PBEsol on HSE06 geometries gives a defect pair of B on a lattice site and Cr at an interstitial site in diamond cubic silicon (charge 0, spin 5/2, about C3v symmetry, nucleus: Si with 1 B at 2.07 Å and 3 Si at 2.39 Å, 4.31 Å from the atom with the most spin) (remark: the isotropic part lacks core polarization) an isotropic part of the ²⁹Si hyperfine tensor of -6.06 MHz and a b(²⁹Si) (A∥ = a + 2b) of -0.31 MHz.